Task: estimate the r²SCAN+rVV10 result for BaGa2GeS6 (BGGS) [C2/c, no. 15].
Answer: magnitude of e²qQ/h at the Ga site 18.7 MHz, highest NQR transition frequency for Ga 9.93 MHz, electric field gradient V_zz at Ge -3.54 ×10²¹ V/m², Ge-site field-gradient asymmetry parameter 0.85, magnitude of e²qQ/h at the Ge site 16.8 MHz and highest NQR transition frequency for Ge 2.62 MHz

Task: estimate the DFT-r2SCAN result for CaGa2La [Amm2, no. 38].
Answer: Im ε_inter at ħω = 3 eV 8.1 and Im ε_inter at ħω = 5 eV 8.4

Q: What does DFT-r2SCAN give for Fe3Pt13 [Amm2]?
A: The g(E_F) is 0.78 per eV per atom.

Q: What does r²SCAN+rVV10 give for C14H8Cu2N6O [C2/c]?
A: The avg. Bader charge (Cu) is 0.77 e, the avg. Bader charge (C) is 0.42 e, the avg. Bader charge (O) is -1.15 e, the avg. Bader charge (N) is -1.18 e and the avg. Bader charge (H) is 0.11 e.

Task: estimate the DFT-r2SCAN result for Ca5PtGa2 [I4/mcm].
Answer: g(E_F) 0.67 per eV per atom

Task: estimate the DFT-r2SCAN result for Ga6Ni2Zr3 [Pmmn, no. 59].
Answer: computed electronic band gap 0.00 eV

Task: estimate the DFT-HSE06 result for F6InMnMo [P-31c, no. 163].
Answer: computed lowest direct bandgap 4.01 eV

Q: What does r²SCAN+rVV10 shifted to the HSE06 gap give for C14H17ClO3S [P2_1, no. 4]?
A: The index of refraction along b at a wavelength of 589 nm is 1.66, the refractive index at 589 nm at 38° to the c axis is 1.71 and the principal refractive index at 589 nm (46° from a) is 1.76.

Q: What does DFT-r2SCAN give for Tm5Ir4Ge10 [P4/mbm]?
A: The 4p orbital population per Ge atom (occupied states) is 2.8 and the barycentre of the filled part of the Ge 4p band referenced to the Fermi energy is -3.60 eV.

Q: What does r²SCAN+rVV10 shifted to the HSE06 gap give for LiNpSe3Tl [Cmcm, no. 63]?
A: The n (E ∥ a, λ = 589 nm) is 3.19, the index of refraction along b at a wavelength of 589 nm is 2.86 and the refractive index for 589 nm light polarised parallel to the c-axis is 2.96.

Q: What does DFT-r2SCAN give for AlIn2Mg6 [P-62m, no. 189]?
A: The width of the hyperbolic region is 0.00 eV and the mean imaginary part of the interband dielectric function from 800 to 2500 nm is 53.

Task: estimate the DFT-HSE06 result for BaSeO4 (barium selenate) [P2_1/c, no. 14].
Answer: computed lowest direct bandgap 6.16 eV and computed E_g (with SOC) 6.09 eV

Task: estimate the r²SCAN+U result for F6MnNb [Fm-3m, no. 225].
Answer: theoretical density 3.17 g/cm^3

Q: What does r²SCAN+rVV10 give for CsLi2TlCl6 [Cm]?
A: The volume per atom is 28.2 Å³/atom.

Q: What does r²SCAN+rVV10 give for K4NpPr3S8 [R-3m, no. 166]?
A: The Np–S nearest-neighbor distance is 2.84 Å, the Pr–S nearest-neighbor distance is 2.88 Å and the K–S nearest-neighbor distance is 3.20 Å.

Q: What does DFT-r2SCAN give for AsNiSm [P-6m2, no. 187]?
A: The formation energy per atom is -1.16 eV/atom.